DFT results

At the PET-MAD-S 1.6 (machine-learned potential) level, Ir2SrP2 (I4/mmm) (uniaxially strained by -1.5% along [110]) shows a volume of 18.9 Å³/atom.